Simulation summary

C6H24F6N2O2Sn (C2/m)
functional: r2SCAN+rVV10
theoretical least direct gap with spin-orbit coupling: 5.86 eV

TlSrSbI6 (P312)
functional: r2SCAN+rVV10
theoretical least direct gap with spin-orbit coupling: 1.97 eV

K3Sc3SnS8 (R-3m)
functional: r2SCAN
theoretical least direct gap with spin-orbit coupling: 0.91 eV

TlSbH2F8 (C2/m)
functional: r2SCAN+rVV10
theoretical least direct gap with spin-orbit coupling: 5.16 eV

CuAlTeSe (Cc)
functional: r2SCAN
theoretical least direct gap with spin-orbit coupling: 1.46 eV

Rb2KGaSb2 (Ibam)
functional: r2SCAN+rVV10
theoretical least direct gap with spin-orbit coupling: 1.00 eV

KGaThCl6 (P-31c)
functional: r2SCAN+rVV10
theoretical least direct gap with spin-orbit coupling: 3.82 eV

RbTlPbF6 (P312)
functional: r2SCAN
theoretical least direct gap with spin-orbit coupling: 3.57 eV

BaSrTe2 (P4/mmm)
functional: r2SCAN+rVV10
theoretical least direct gap with spin-orbit coupling: 1.70 eV

Na2PbF4 (Fd-3m)
functional: r2SCAN
theoretical least direct gap with spin-orbit coupling: 4.24 eV

NaRaY(BO3)2 (R-3)
functional: r2SCAN
theoretical least direct gap with spin-orbit coupling: 4.21 eV

K2PtICl3 (Amm2)
functional: r2SCAN+rVV10
theoretical least direct gap with spin-orbit coupling: 1.29 eV